With DFT-r2SCAN, we obtain for Pb2MgIrO6 in P21/c a volume of 12.5 Å³ per atom.

With DFT-r2SCAN, we obtain for Pd7Ag3 in C2/m a volume of 15.6 Å³ per atom.

With DFT-r2SCAN, we obtain for YNiSn2 in Cmcm a volume of 21.9 Å³ per atom.

With r2SCAN+rVV10, we obtain for Sn3Bi2 in Immm a volume of 29.5 Å³ per atom.

Calculations on BaPd2Sn3 in C2/m with DFT-r2SCAN yield a volume of 24.5 Å³ per atom.

With DFT-r2SCAN, we obtain for Ag2Zn in I4/mmm a volume of 16.1 Å³ per atom.

Calculations on ZrCuAu2Zn2 in P-3m1 with DFT-r2SCAN yield a volume of 16.4 Å³ per atom.

With DFT-r2SCAN, we obtain for Pt5Ag in P4/mmm a volume of 15.6 Å³ per atom.